{"compound": "InSbS", "space_group": "P21/m", "method": "AM05", "remark": "doubtful: it includes the strain energy of another functional's geometry", "formation energy [eV per atom]": -0.3}
{"compound": "RbAgSb2S4", "space_group": "C2, No. 5", "method": "HSE06", "formation energy [eV per atom]": -0.5}